Calculated properties

PbMnWO6 [P312]; DSH; largest spin moment on one atom 3.301 μB
HfFeCoIn [F-43m], on the lattice of TiFeCoIn; PET-OMat-S (machine-learned potential) (remark: without LO-TO splitting); top optical phonon 254 cm⁻¹
Mn6C2O [P-421m]; HSE12; net moment 2.4 μB per atom
rhombohedral Hf<sub>2</sub>GaAl<sub>3</sub> [R-3m, No. 166]; PET-MAD-S 1.6 (machine-learned potential) (remark: without LO-TO splitting); top optical phonon 478 cm⁻¹
rhombohedral NbNi<sub>3</sub> [R-3m, No. 166]; SevenNet-0 (machine-learned potential); lowest optical phonon at the zone centre (negative if imaginary) 90.42 cm⁻¹
hexagonal ScHfN [P-6m2, No. 187]; PET-MAD-S 1.6 (machine-learned potential); energy of formation -1.4 eV per atom
hexagonal EuPt [P6<sub>3</sub>/mmc, No. 194]; r2SCAN; elastic constant C12 52.73 GPa; elastic constant C13 57.70 GPa; elastic constant C33 147.5 GPa; elastic constant C44 30.04 GPa; largest spin moment on one atom 6.810 μB; Poisson's ratio (Hill average) 0.332
Cu2Se [Pn-3m]; SOGGA11; calculated smallest direct gap 1.329 eV [observed: Cu2Se (fluorite, Fm-3m): band gap 1.2 eV (300 K, direct, uncertain)]
rh-In<sub>2</sub>O<sub>3</sub>, [1-100] axis strained uniaxially by -1.5%; EV93; mean electron mass 0.19 electron masses [observed: unstrained In2O3 (Ia-3): electron mass 0.3 m_e (crystalline)]
tetragonal Nb<sub>5</sub>Se<sub>4</sub> [I4/m, No. 87]; HSE06; density of states within about 0.2 eV of the Fermi level 0.401 states/eV per atom
β-Li<sub>3</sub>TaO<sub>4</sub>, [001] axis strained uniaxially by -1%; PBEsol (remark: doubtful); hole mass (harmonic mean over directions) 1.769 m_e
tetragonal Ti<sub>4</sub>AuZn<sub>3</sub> [P4/mmm, No. 123]; SevenNet-l3i5 (machine-learned potential); lowest optical phonon at the zone centre (negative if imaginary) 57.98 cm⁻¹
cubic Rb<sub>2</sub>MgHgF<sub>6</sub> [Fm-3m, No. 225]; r2SCAN (remark: without LO-TO splitting); top optical phonon 502 cm⁻¹
trigonal Nb<sub>2</sub>Ti<sub>3</sub>V<sub>4</sub> [P-3m1, No. 164]; r2SCAN; bulk modulus 151 GPa
tetragonal AuInS<sub>2</sub> [P4<sub>2</sub>/m, No. 84]; r2SCAN (remark: doubtful: it relaxed to a cell whose proportions differ from the given one's by over 8%); calculated smallest direct gap 3.281 eV
rhombohedral HgCdSeTe [R3m, No. 160]; PET-OMat-S (machine-learned potential); lowest optical phonon at the zone centre (negative if imaginary) 22.04 cm⁻¹
monoclinic NdBiO<sub>2</sub>Te [P2<sub>1</sub>/m, No. 11]; r²SCAN+SOC; net moment 0.6 μB per atom
orthorhombic B<sub>8</sub>P<sub>6</sub>SbAs [Amm2, No. 38], [001] axis strained uniaxially by -3.6%; HSE06; volume 12 Å³ per atom
CeCu2Si2 [#139]; r2SCAN (remark: without LO-TO splitting); top optical phonon 430 cm⁻¹
rhombohedral IrCu<sub>5</sub> [R32, No. 155]; PET-OMat-S (machine-learned potential); volume 12 Å³ per atom
tetragonal Ga<sub>2</sub>TeSe<sub>4</sub> [I4/m, No. 87], [001] axis strained uniaxially by +2%; CAM-B3LYP; calculated smallest direct gap 4.988 eV; energy relative to the unstrained cell 2.460 meV/atom; uniaxial stress, positive in tension 1.512 GPa
trigonal Rb<sub>2</sub>NaTa<sub>3</sub>O<sub>9</sub> [P-3m1, No. 164]; MACE-MPA-0 (machine-learned potential); elastic constant C44 127.0 GPa; Poisson's ratio (Hill average) 0.238; longitudinal speed of sound in a polycrystal 6.699 km/s; transverse speed of sound in a polycrystal 3.926 km/s; elastic Debye temperature 548.0 K
tetragonal CrPt<sub>6</sub>Bi [P4/mmm, No. 123]; r2SCAN; density of states within about 0.2 eV of the Fermi level 0.997 states/eV per atom; spin polarisation near the Fermi level 47.05 %; largest spin moment on one atom 3.427 μB
tetragonal PbGeSi<sub>4</sub>N<sub>8</sub> [I-4, No. 82]; BEEF-vdW; bulk modulus 199 GPa